Relaxed structures from a DFT study of these cases:
- an O vacancy with added NH near the interface of HfO2/SiO2 on Si(001) (model 2)
- an O vacancy near the interface of HfO2/SiO2 on Si(001) (model 2)

They can include metastable forms and reference structures, such as a clean host or a free molecule. Learned potentials proposed many of the starting structures, and made any amorphous part.

A periodic cell (H5Hf33NO129Si122, charge -2), relaxed in HSE06:
290
Lattice="10.8885 0 0 0 10.8885 0 -0.2638 -0.329 39.0348" pbc="T T T"
O 7.999 7.92 0.179
O 2.721 2.516 0.343
O 2.786 8.001 0.263
Si 1.685 6.843 0.625
Si 9.059 9.115 0.555
Si 1.629 1.37 0.734
Si 7.395 1.573 0.669
Si 9.019 3.369 0.742
Si 6.882 6.823 0.67
Si 3.893 9.119 0.744
Si 3.788 3.659 0.807
Si 10.816 7.97 1.741
Si 5.508 2.469 1.858
Si 8.072 5.178 1.9
Si 10.825 2.462 1.964
Si 2.721 10.664 2.028
Si 8.141 10.69 2.044
Si 2.661 5.25 2.077
Si 5.419 7.965 2.081
Si 9.515 6.566 3.188
Si 4.148 1.134 3.3
Si 1.261 3.868 3.345
Si 6.752 3.85 3.319
Si 1.274 9.272 3.257
Si 9.58 1.068 3.387
Si 4.081 6.555 3.404
Si 6.756 9.357 3.398
Si 2.725 2.499 4.623
Si 8.156 2.478 4.648
Si 8.177 7.922 4.616
Si 5.425 5.176 4.726
Si 10.815 5.243 4.667
Si 2.662 7.938 4.652
Si 0.014 10.598 4.726
Si 5.406 10.684 4.749
Si 1.399 1.11 6.004
Si 9.493 3.847 6.021
Si 1.326 6.568 6.019
Si 6.825 6.558 6.003
Si 9.513 9.246 6.047
Si 4.029 9.286 6.034
Si 6.806 1.142 6.051
Si 4.053 3.826 6.058
Si 0.01 2.473 7.33
Si 5.437 7.913 7.338
Si 5.446 2.486 7.413
Si 2.689 5.209 7.378
Si 8.149 5.196 7.391
Si -0.012 7.899 7.41
Si 2.709 10.649 7.408
Si 8.151 10.632 7.38
Si 9.538 1.114 8.696
Si 1.344 3.825 8.721
Si 4.087 6.564 8.712
Si 6.787 9.255 8.726
Si 4.091 1.107 8.751
Si 6.811 3.843 8.776
Si 9.515 6.532 8.757
Si 1.348 9.277 8.755
Si 2.729 2.485 10.075
Si 8.223 2.47 10.095
Si -0.029 5.142 10.095
Si 5.433 5.217 10.094
Si 2.751 7.927 10.086
Si 8.152 7.902 10.095
Si -0.047 10.625 10.077
Si 5.443 10.615 10.088
Si 1.336 1.109 11.372
Si 6.867 1.054 11.393
Si 4.108 3.827 11.444
Si 1.368 6.523 11.361
Si 9.552 3.802 11.54
Si 6.815 6.536 11.47
Si 4.098 9.286 11.492
Si 9.504 9.257 11.465
Si 5.55 2.439 12.71
Si 2.688 5.186 12.75
Si -0.016 7.821 12.719
Si 5.51 7.946 12.844
Si 2.663 10.685 12.755
Si 0.081 2.401 12.855
Si 8.164 5.191 12.859
Si 8.14 10.606 12.858
Si 4.067 1.209 14.03
Si 1.302 9.247 14.042
Si 4.075 6.557 14.063
Si 9.537 1.06 14.189
Si 6.852 3.716 14.2
Si 1.405 3.835 14.21
Si 9.425 6.686 14.156
Si 6.772 9.323 14.339
Si 5.059 4.807 15.225
Si 3.426 3.086 15.312
Si 10.536 4.95 15.319
Si 2.925 8.168 15.32
Si 10.64 10.305 15.453
Si 5.023 10.534 15.489
Si 8.501 2.64 15.599
O 3.973 9.32 15.807
Si 8.23 8.264 15.884
N 9.497 3.868 15.976
O 9.588 9.207 16.077
O 0.567 5.599 16.513
H 0.46 0.028 16.615
H 8.176 6.942 16.576
H 5.331 5.143 16.655
O 2.311 7.597 16.721
O 3.762 2.683 16.911
O 5.13 0.41 16.968
O 8.048 1.783 16.959
O 7.332 8.982 17.232
Si 1.256 6.639 17.438
Si 4.666 1.715 17.818
O 0.113 7.589 18.103
Si 7.589 1.629 18.483
O 6.05 2.212 18.549
O 2.068 5.762 18.559
Si 7.519 9.37 18.736
O 7.592 0.066 18.968
O 3.614 1.502 19.084
O 4.031 7.389 19.171
O 4.054 9.942 19.433
Si 10.385 8.028 19.493
O 8.821 8.591 19.459
O 8.599 2.345 19.556
Si 3.036 6.233 19.73
O 6.35 8.701 19.722
Si 4.753 8.591 19.949
Si 3.614 0.386 20.203
O 4.025 5.117 20.33
O 0.528 8.923 20.305
O 10.026 6.69 20.381
O 10.527 3.838 20.704
O 6.616 5.945 20.651
Si 9.642 2.468 20.791
O 10.672 1.167 20.874
O 2.016 6.725 20.925
O 2.208 0.003 20.978
Si 5.351 5.166 21.251
Hf 8.155 7.014 21.284
O 4.573 0.744 21.447
O 4.204 8.462 21.493
O 5.618 3.645 21.694
Hf 1.934 8.624 21.708
Hf 0.078 5.422 21.811
Si 0.935 0.641 21.869
O 6.984 10.645 21.912
O 8.842 2.414 22.219
O 9.031 8.843 22.299
O 9.022 5.797 22.461
Si 5.603 0.33 22.575
O 6.741 8.045 22.573
O 0.643 10.138 22.709
O 1.44 1.792 22.848
O 5.018 5.802 22.787
Si 7.592 9.424 22.782
O 0.534 7.456 22.973
O 1.946 5.11 23.122
O 10.645 4.119 23.326
O 2.861 8.267 23.546
O 5.912 1.591 23.56
Hf 5.324 3.701 23.615
Hf 4.865 7.801 23.593
O 5.255 10.068 23.699
Hf 9.004 3.251 23.973
Hf 10.347 8.889 23.986
Hf 1.471 3.326 24.118
O 3.582 2.979 24.307
O 7.148 4.011 24.31
O 7.872 9.941 24.296
Hf 1.936 6.625 24.459
O 8.963 7.716 24.957
O 10.633 2.41 25.19
O 3.788 6.605 25.171
Hf 6.528 0.436 25.302
O 8.152 1.855 25.341
O 6.104 7.577 25.252
O -0.052 10.263 25.435
O 0.718 5.281 25.481
O 0.635 7.871 25.619
O 5.167 4.437 25.866
O 9.06 4.509 25.943
O 1.913 3.236 26.142
Hf 9.966 6.36 26.13
Hf 9.719 0.838 26.33
O 5.736 2.013 26.261
Hf 7.542 8.601 26.338
Hf 3.838 2.821 26.398
Hf 7.101 3.639 26.424
O 5.571 10.091 26.483
Hf 5.149 6.375 26.745
O 8.11 10.539 26.654
Hf 0.15 3.724 27.049
Hf 1.121 9.422 27.127
O 3.023 8.864 27.232
O 3.28 1.056 27.3
O 6.785 5.27 27.548
O 8.987 7.617 27.45
O 9.697 2.327 27.711
O 6.324 7.82 27.789
O 0.039 0.075 27.895
O 10.626 5.558 27.905
O 3.81 6.287 28.247
Hf 4.404 10.207 28.171
O 7.236 2.853 28.334
O 3.797 3.597 28.305
O 0.718 8.027 28.483
O 1.046 2.792 28.587
O 6.404 10.191 29.093
Hf 2.862 1.985 29.181
Hf 9.897 7.142 29.293
Hf 2.684 7.787 29.283
O 2.316 10.055 29.257
O 4.563 0.923 29.465
Hf 10.494 1.397 29.469
Hf 7.13 4.545 29.534
Hf 6.575 1.318 29.578
O 4.449 8.646 29.617
O 8.589 0.801 29.681
O 8.817 5.505 29.797
Hf 6.405 8.198 29.803
Hf 4.106 4.862 29.998
O 5.9 6.098 29.988
O 8.54 8.487 30.052
O 5.607 3.263 30.251
O 1.498 1.289 30.504
O 2.692 6.103 30.528
O 2.867 3.351 30.821
O 10.487 10.522 30.824
O -0.183 6.449 31.003
O 10.466 2.86 31.072
O 1.772 8.263 31.121
Hf 1.626 10.232 31.214
Hf 8.505 10.338 31.257
O 7.815 3.824 31.367
O 6.953 1.144 31.516
Hf 9.67 4.733 31.584
O 6.772 9.176 31.667
Hf 1.367 2.76 32.035
O 4.939 4.81 32.138
O 3.374 10.391 32.096
Hf 6.097 2.921 32.306
Hf 1.523 6.55 32.264
O 0.769 4.607 32.495
O 5.296 7.494 32.689
O 1.144 0.775 32.924
O 4.621 1.682 32.859
Si 6.169 8.781 33.133
Si 4.713 6.048 33.192
O 8.843 10.353 33.231
Si 4.191 0.195 33.286
O 8.998 5.372 33.306
O 3.141 6.231 33.385
O 0.561 7.592 33.627
O 5.353 10.04 33.739
O 6.547 3.342 34.166
O 7.386 8.451 34.158
Si 1.682 0.954 34.441
O 1.581 2.644 34.398
O 5.597 5.776 34.504
O 3.173 0.392 34.575
Si 8.541 9.54 34.6
Si 9.231 5.145 34.875
O 10.181 3.82 35.036
Si 0.024 7.638 35.129
Si 6.38 4.547 35.204
O 9.903 8.904 35.225
O 0.771 0.404 35.636
Si 0.791 3.572 35.559
O 10.01 6.367 35.551
O 7.859 4.974 35.694
O 1.619 4.907 35.781
O 7.905 10.389 35.836
O 1.318 7.532 36.138
O 5.469 4.235 36.492
Si 1.933 6.16 36.779
O 0.733 2.651 36.879
O 3.552 6.157 36.946
Si 0.254 1.104 37.017
O 9.548 1.034 37.112
Si 8.37 -0.064 37.321
Si 4.692 5.161 37.563
O 7.149 0.631 38.139
O 1.159 5.853 38.175
O 9.013 9.588 38.168
O 0.904 0.421 38.313
H 9.121 3.413 38.385
O 5.787 6.022 38.376
O 3.957 4.083 38.481
H 4.254 9.369 38.56

A periodic cell (H5Hf33NO129Si122, charge +2), relaxed in HSE06:
290
Lattice="10.8885 0 0 0 10.8885 0 -0.2638 -0.329 39.0348" pbc="T T T"
O 7.969 7.99 0.226
O 2.748 8.087 0.289
O 2.689 2.586 0.384
Si 9.033 9.187 0.535
Si 7.378 1.642 0.615
Si 1.666 6.905 0.576
Si 6.843 6.886 0.647
Si 1.592 1.432 0.711
Si 8.993 3.453 0.698
Si 3.862 9.207 0.711
Si 3.763 3.73 0.789
Si 10.791 8.037 1.735
Si 5.49 2.53 1.853
Si 10.786 2.548 1.947
Si 8.042 5.246 1.894
Si 2.692 10.738 2.028
Si 8.111 10.776 2.038
Si 2.631 5.33 2.073
Si 5.379 8.047 2.067
Si 9.477 6.646 3.172
Si 1.235 9.355 3.241
Si 4.112 1.216 3.287
Si 6.714 3.931 3.306
Si 1.224 3.951 3.322
Si 9.537 1.165 3.373
Si 4.039 6.647 3.388
Si 6.719 9.442 3.371
Si 2.686 2.585 4.62
Si 8.134 8.009 4.611
Si 8.115 2.57 4.654
Si 5.385 5.265 4.717
Si 10.776 5.328 4.662
Si 2.618 8.029 4.654
Si -0.027 10.69 4.716
Si 5.371 10.768 4.746
Si 1.348 1.206 5.996
Si 6.759 1.235 6.042
Si 4.008 3.923 6.045
Si 9.45 3.945 6.015
Si 1.279 6.659 6.01
Si 6.769 6.658 5.996
Si 9.466 9.344 6.03
Si 3.984 9.381 6.026
Si -0.034 2.574 7.339
Si 5.396 2.583 7.411
Si 2.644 5.306 7.381
Si 8.102 5.305 7.386
Si 5.379 8.009 7.354
Si 10.826 8 7.404
Si 2.661 10.747 7.407
Si 8.104 10.727 7.379
Si 4.039 1.206 8.742
Si 9.483 1.217 8.689
Si 1.298 3.934 8.726
Si 4.016 6.667 8.73
Si 1.302 9.368 8.745
Si 6.733 9.36 8.721
Si 6.758 3.959 8.756
Si 9.459 6.646 8.751
Si 2.686 2.592 10.083
Si 8.162 2.588 10.079
Si 5.375 5.316 10.105
Si 10.814 5.276 10.098
Si 2.676 8.031 10.125
Si 8.088 8.006 10.108
Si 5.385 10.717 10.091
Si 10.793 10.722 10.07
Si 1.296 1.195 11.346
Si 6.783 1.206 11.364
Si 1.281 6.64 11.429
Si 4.049 3.942 11.46
Si 9.512 3.919 11.506
Si 6.726 6.665 11.479
Si 4.044 9.391 11.501
Si 9.421 9.39 11.457
Si 5.483 2.55 12.748
Si 2.616 -0.09 12.77
Si 8.088 -0.087 12.816
Si 0.044 2.513 12.815
Si 8.031 5.232 12.84
Si 2.643 5.298 12.798
Si -0.071 8.036 12.787
Si 5.406 8.028 12.898
Si 9.501 1.233 14.138
Si 4.002 1.308 14.053
Si 9.564 6.492 14.05
Si 1.292 9.402 14.116
Si 1.463 3.8 14.182
Si 3.989 6.646 14.17
Si 6.653 9.569 14.236
Si 6.78 3.814 14.255
H 8.676 7.252 15.234
Si 5.016 4.914 15.339
Si 3.442 3.143 15.443
Si 10.656 4.876 15.389
Si 2.825 8.247 15.47
Si 4.913 10.641 15.537
Si 10.669 10.588 15.45
Si 8.451 2.72 15.673
Si 8.139 8.748 15.815
O 3.947 9.369 15.824
N 9.494 3.929 16.008
O 9.549 9.482 15.983
O 0.768 5.668 16.355
H 0.418 0.307 16.644
H 5.334 5.26 16.75
O 7.999 1.815 16.944
O 2.137 7.785 16.853
O 5.085 0.474 16.974
O 3.775 2.728 17
O 7.434 8.527 17.231
Si 1.242 6.615 17.535
Si 4.645 1.724 17.944
O -0.07 7.254 18.202
Si 7.587 1.52 18.499
O 2.148 5.684 18.496
O 7.507 -0.107 18.641
O 6.069 2.153 18.607
Si 7.535 9.183 18.748
O 3.581 1.476 19.147
O 3.935 7.401 19.108
O 8.905 8.644 19.381
O 4.14 9.952 19.385
O 8.651 2.107 19.546
Si 10.311 7.861 19.618
O 6.312 8.549 19.6
Si 3.071 6.172 19.731
Si 4.721 8.548 19.921
Si 3.605 0.308 20.247
O 4.156 5.126 20.259
O 0.583 8.723 20.253
O 10.475 3.826 20.577
O 9.892 6.593 20.586
Si 9.652 2.434 20.83
O 6.755 5.781 20.799
O 2.187 -0.122 20.934
O 2.007 6.547 20.913
O 10.715 1.168 20.993
Si 5.389 5.095 21.316
O 4.186 8.398 21.449
O 4.56 0.652 21.482
O 5.544 3.549 21.702
O 6.954 10.444 21.742
Hf 8.223 6.668 21.772
Hf 1.917 8.494 21.755
Si 0.985 0.54 21.923
Hf 0.236 5.242 21.87
O 8.759 2.463 22.183
O 9.06 8.619 22.242
Si 5.66 0.194 22.535
O 6.787 7.935 22.676
Si 7.665 9.335 22.698
O 0.633 10.003 22.671
O 5.044 5.755 22.811
O 1.646 1.556 22.939
O 9.202 5.421 22.861
O 0.546 7.351 22.984
O -0.005 3.682 23.064
O 2.01 5.022 23.153
O 6.055 1.465 23.465
O 2.889 8.174 23.549
Hf 5.398 3.497 23.641
Hf 4.894 7.706 23.674
O 5.363 9.959 23.691
Hf 9.115 3.323 23.944
Hf 1.609 3.173 24.137
Hf 10.339 8.86 24.061
O 8.109 10.037 24.083
O 3.666 2.782 24.327
O 7.191 3.97 24.281
Hf 1.936 6.555 24.503
O 8.927 7.716 24.991
Hf 6.684 0.377 25.242
O -0.134 2.407 25.221
O 3.796 6.54 25.204
O 8.262 1.847 25.275
O 6.124 7.497 25.313
O 0.62 5.219 25.37
O 0.055 10.243 25.431
O 0.625 7.819 25.622
O 5.207 4.355 25.864
O 9.078 4.467 25.923
O 5.817 1.95 26.122
Hf 9.946 6.328 26.14
O 2.04 3.342 26.151
Hf 9.802 0.824 26.301
Hf 3.912 2.725 26.43
Hf 7.162 3.585 26.407
Hf 7.483 8.545 26.47
O 5.712 10.025 26.461
O 8.21 10.469 26.546
Hf 5.152 6.268 26.786
Hf 0.215 3.699 27.037
O 3.085 8.768 27.245
Hf 1.19 9.409 27.183
O 3.335 0.955 27.272
O 6.826 5.21 27.546
O 8.95 7.54 27.498
O 9.727 2.312 27.693
O 0.059 0.045 27.893
O 10.679 5.529 27.876
O 6.254 7.749 27.858
Hf 4.482 10.1 28.148
O 7.218 2.776 28.311
O 3.869 3.477 28.336
O 3.812 6.177 28.277
O 1.107 2.704 28.537
O 0.734 7.985 28.487
O 6.458 10.094 29.093
Hf 2.887 1.868 29.181
O 2.308 10.019 29.211
Hf 9.913 7.093 29.311
Hf 2.708 7.699 29.29
O 4.601 0.815 29.44
Hf 10.503 1.364 29.454
Hf 7.157 4.469 29.535
Hf 6.594 1.25 29.583
O 8.605 0.745 29.658
O 4.447 8.594 29.658
O 8.86 5.42 29.774
Hf 6.391 8.107 29.892
Hf 4.121 4.763 30.025
O 5.922 6.007 30.007
O 8.534 8.402 30.093
O 5.643 3.179 30.28
O 1.492 1.233 30.499
O 2.712 6.027 30.552
O 2.89 3.255 30.819
O 10.494 10.463 30.813
O 10.486 2.834 31.041
O -0.174 6.406 31.02
O 1.796 8.208 31.108
Hf 1.622 10.176 31.195
Hf 8.517 10.284 31.243
O 7.836 3.782 31.385
O 6.991 1.087 31.52
Hf 9.684 4.69 31.589
O 6.766 9.16 31.694
Hf 1.37 2.711 32.02
O 3.358 10.374 32.093
O 4.939 4.732 32.16
Hf 6.131 2.85 32.324
Hf 1.538 6.506 32.266
O 0.785 4.559 32.509
O 5.349 7.414 32.653
O 1.125 0.746 32.927
O 4.67 1.61 32.905
Si 6.164 8.728 33.146
Si 4.723 5.991 33.187
O 8.859 10.319 33.223
Si 4.181 0.135 33.302
O 9.007 5.351 33.313
O 3.158 6.212 33.4
O 0.56 7.579 33.615
O 5.302 9.942 33.771
O 6.571 3.302 34.196
O 7.382 8.427 34.186
Si 1.672 0.92 34.434
O 1.594 2.612 34.414
O 5.592 5.739 34.52
O 3.15 0.339 34.587
Si 8.542 9.52 34.584
Si 9.241 5.132 34.876
O 10.191 3.805 35.057
Si 0.015 7.632 35.106
Si 6.404 4.524 35.202
O 9.89 8.89 35.248
Si 0.809 3.559 35.541
O 0.746 0.397 35.647
O 10.031 6.349 35.562
O 7.874 4.964 35.714
O 1.644 4.892 35.785
O 7.911 10.41 35.816
O 1.315 7.546 36.126
O 5.503 4.241 36.526
Si 1.933 6.175 36.728
O 0.75 2.664 36.895
O 3.549 6.194 36.946
Si 0.242 1.131 36.996
O 9.533 1.09 37.145
Si 8.357 -0.014 37.276
Si 4.695 5.199 37.522
O 7.129 0.673 38.125
O 1.17 5.889 38.163
O 8.986 9.652 38.175
O 0.872 0.456 38.329
H 9.11 3.526 38.358
O 5.761 6.083 38.376
O 3.961 4.152 38.498
H 4.221 9.463 38.534

A periodic cell (H5Hf33NO129Si122, charge +1, net moment 1 μB), relaxed in HSE06:
290
Lattice="10.8885 0 0 0 10.8885 0 -0.2638 -0.329 39.0348" pbc="T T T"
O 7.969 7.982 0.213
O 2.748 8.076 0.282
O 2.686 2.58 0.373
Si 7.372 1.632 0.638
Si 1.663 6.899 0.596
Si 9.033 9.178 0.551
Si 1.591 1.428 0.726
Si 8.986 3.44 0.721
Si 6.847 6.882 0.663
Si 3.858 9.195 0.731
Si 3.762 3.72 0.8
Si 10.789 8.029 1.732
Si 5.483 2.527 1.851
Si 8.038 5.241 1.899
Si 10.786 2.536 1.953
Si 2.688 10.732 2.032
Si 8.11 10.763 2.039
Si 2.631 5.319 2.071
Si 5.381 8.037 2.072
Si 9.476 6.64 3.181
Si 1.233 9.344 3.249
Si 4.11 1.209 3.296
Si 1.221 3.944 3.332
Si 6.711 3.922 3.312
Si 9.536 1.152 3.38
Si 4.039 6.635 3.395
Si 6.715 9.436 3.384
Si 2.683 2.578 4.617
Si 8.114 2.559 4.648
Si 2.618 8.017 4.65
Si 8.131 8.003 4.609
Si 5.383 5.256 4.718
Si 10.775 5.319 4.661
Si -0.028 10.68 4.716
Si 5.365 10.76 4.746
Si 1.349 1.197 5.998
Si 6.758 1.226 6.044
Si 4.006 3.913 6.049
Si 9.447 3.934 6.017
Si 1.278 6.65 6.013
Si 6.769 6.65 5.998
Si 9.465 9.335 6.034
Si 3.98 9.37 6.029
Si -0.036 2.565 7.333
Si 5.377 7.999 7.348
Si 5.396 2.573 7.406
Si 2.643 5.297 7.377
Si 8.1 5.295 7.381
Si 10.826 7.99 7.398
Si 2.659 10.738 7.404
Si 8.101 10.719 7.374
Si 4.038 1.198 8.741
Si 9.483 1.207 8.689
Si 1.298 3.923 8.724
Si 9.458 6.636 8.748
Si 4.015 6.656 8.729
Si 1.298 9.359 8.744
Si 6.731 9.35 8.719
Si 6.754 3.95 8.757
Si 2.686 2.582 10.076
Si 8.162 2.581 10.072
Si 5.371 5.305 10.1
Si 10.812 5.267 10.089
Si 2.676 8.023 10.117
Si 8.089 7.996 10.098
Si 5.385 10.707 10.083
Si 10.791 10.712 10.063
Si 1.294 1.185 11.342
Si 6.784 1.196 11.359
Si 1.281 6.629 11.422
Si 4.046 3.932 11.461
Si 9.513 3.911 11.502
Si 6.727 6.655 11.472
Si 4.044 9.382 11.497
Si 9.42 9.379 11.455
Si 5.483 2.536 12.738
Si 2.616 -0.1 12.758
Si 8.088 -0.097 12.807
Si 0.044 2.505 12.8
Si 8.028 5.223 12.829
Si 2.638 5.29 12.79
Si -0.071 8.026 12.778
Si 5.408 8.018 12.885
Si 4.004 1.294 14.05
Si 9.567 6.478 14.041
Si 9.501 1.226 14.132
Si 1.296 9.389 14.109
Si 1.45 3.797 14.18
Si 6.778 3.802 14.248
Si 3.991 6.638 14.159
Si 6.655 9.558 14.232
H 8.673 7.244 15.241
Si 5.009 4.899 15.321
Si 3.433 3.13 15.422
Si 10.646 4.864 15.382
Si 10.671 10.577 15.433
Si 2.834 8.239 15.451
Si 4.917 10.629 15.523
Si 8.449 2.713 15.653
Si 8.146 8.732 15.801
O 3.949 9.361 15.835
N 9.485 3.923 16.022
O 9.551 9.474 15.986
O 0.747 5.645 16.377
H 0.421 0.295 16.629
H 5.32 5.24 16.736
O 2.149 7.764 16.84
O 8.003 1.808 16.938
O 5.092 0.462 16.971
O 3.771 2.719 16.99
O 7.445 8.522 17.231
Si 1.244 6.61 17.521
Si 4.647 1.719 17.921
O -0.055 7.273 18.201
Si 7.586 1.519 18.483
O 2.139 5.686 18.506
O 6.068 2.148 18.601
O 7.514 -0.107 18.651
Si 7.539 9.183 18.736
O 3.589 1.475 19.14
O 3.94 7.398 19.118
O 8.902 8.64 19.395
O 4.139 9.946 19.396
O 8.645 2.109 19.546
Si 10.318 7.871 19.61
O 6.32 8.551 19.603
Si 3.067 6.173 19.73
Si 4.73 8.546 19.924
Si 3.611 0.314 20.241
O 4.145 5.124 20.27
O 0.58 8.735 20.264
O 10.476 3.824 20.584
O 9.905 6.599 20.581
Si 9.648 2.431 20.821
O 6.748 5.789 20.796
O 2.193 -0.115 20.939
O 2.008 6.556 20.919
O 10.715 1.167 20.99
Si 5.386 5.097 21.313
O 4.562 0.659 21.482
O 4.197 8.395 21.456
O 5.55 3.553 21.703
Hf 8.224 6.683 21.748
Hf 1.923 8.502 21.75
O 6.959 10.456 21.752
Si 0.988 0.547 21.92
Hf 0.234 5.25 21.861
O 8.766 2.462 22.185
O 9.063 8.631 22.252
Si 5.66 0.203 22.536
O 6.789 7.942 22.672
Si 7.665 9.341 22.704
O 0.639 10.013 22.677
O 9.19 5.434 22.843
O 5.046 5.753 22.814
O 1.638 1.572 22.936
O 0.548 7.359 22.987
O -0.011 3.707 23.078
O 2.012 5.027 23.154
O 6.05 1.475 23.471
O 2.89 8.183 23.55
Hf 5.394 3.513 23.641
Hf 4.894 7.714 23.667
O 5.36 9.967 23.692
Hf 9.109 3.328 23.94
Hf 1.606 3.182 24.138
Hf 10.346 8.864 24.059
O 8.097 10.035 24.097
O 3.665 2.794 24.33
O 7.188 3.978 24.284
Hf 1.939 6.562 24.501
O 8.932 7.721 24.994
Hf 6.678 0.385 25.244
O -0.137 2.412 25.222
O 3.799 6.547 25.203
O 8.26 1.854 25.276
O 6.125 7.508 25.311
O 0.627 5.227 25.378
O 0.052 10.249 25.434
O 0.629 7.827 25.625
O 5.206 4.365 25.867
O 9.079 4.476 25.923
O 5.816 1.958 26.13
Hf 9.95 6.336 26.144
O 2.037 3.343 26.154
Hf 9.8 0.831 26.304
Hf 3.911 2.735 26.432
Hf 7.162 3.594 26.408
Hf 7.488 8.554 26.465
O 5.708 10.035 26.463
O 8.207 10.48 26.554
Hf 5.155 6.28 26.785
Hf 0.214 3.705 27.039
O 3.085 8.781 27.245
Hf 1.189 9.417 27.184
O 3.335 0.966 27.276
O 6.828 5.219 27.546
O 8.954 7.551 27.498
O 9.727 2.319 27.696
O 0.06 0.054 27.896
O 10.679 5.534 27.881
O 6.261 7.759 27.857
Hf 4.481 10.112 28.151
O 7.22 2.785 28.312
O 3.866 3.489 28.338
O 3.815 6.19 28.275
O 1.107 2.713 28.542
O 0.734 7.992 28.487
O 6.455 10.105 29.093
Hf 2.888 1.881 29.187
O 2.309 10.026 29.215
Hf 9.912 7.104 29.315
Hf 2.708 7.71 29.292
O 4.601 0.827 29.443
Hf 10.505 1.37 29.461
Hf 7.157 4.479 29.536
Hf 6.597 1.259 29.586
O 8.607 0.754 29.661
O 4.449 8.602 29.657
O 8.859 5.432 29.776
Hf 6.395 8.119 29.893
Hf 4.122 4.773 30.028
O 5.923 6.018 30.005
O 8.535 8.412 30.095
O 5.644 3.188 30.277
O 1.496 1.241 30.503
O 2.71 6.036 30.548
O 2.891 3.264 30.823
O 10.495 10.474 30.816
O 10.487 2.836 31.049
O -0.171 6.415 31.02
O 1.797 8.217 31.11
Hf 1.624 10.185 31.204
Hf 8.517 10.299 31.257
O 7.839 3.786 31.38
O 6.996 1.095 31.522
Hf 9.687 4.698 31.59
O 6.769 9.173 31.692
Hf 1.373 2.717 32.031
O 3.364 10.38 32.091
O 4.942 4.742 32.155
Hf 6.132 2.861 32.328
Hf 1.54 6.516 32.272
O 0.789 4.569 32.504
O 5.356 7.424 32.642
O 1.13 0.748 32.929
O 4.672 1.617 32.895
Si 6.17 8.737 33.147
Si 4.731 6.002 33.184
O 8.855 10.33 33.231
Si 4.184 0.144 33.301
O 9.005 5.357 33.308
O 3.166 6.223 33.39
O 0.566 7.586 33.617
O 5.306 9.95 33.768
O 6.564 3.314 34.194
O 7.388 8.432 34.18
Si 1.673 0.927 34.442
O 1.591 2.619 34.407
O 5.604 5.752 34.51
O 3.156 0.352 34.583
Si 8.543 9.528 34.598
Si 9.241 5.137 34.874
O 10.193 3.811 35.041
Si 0.022 7.636 35.113
Si 6.4 4.533 35.209
O 9.899 8.896 35.242
Si 0.806 3.566 35.546
O 0.754 0.401 35.65
O 10.027 6.356 35.552
O 7.875 4.967 35.708
O 1.637 4.9 35.784
O 7.907 10.403 35.828
O 1.319 7.544 36.127
O 5.493 4.25 36.52
Si 1.933 6.174 36.75
O 0.744 2.663 36.888
O 3.549 6.188 36.946
Si 0.24 1.128 37.008
O 9.532 1.081 37.129
Si 8.355 -0.02 37.297
Si 4.692 5.194 37.543
O 7.13 0.674 38.131
O 1.163 5.888 38.17
O 8.991 9.645 38.181
O 0.871 0.455 38.332
H 9.099 3.503 38.374
O 5.764 6.072 38.384
O 3.954 4.136 38.494
H 4.22 9.455 38.555
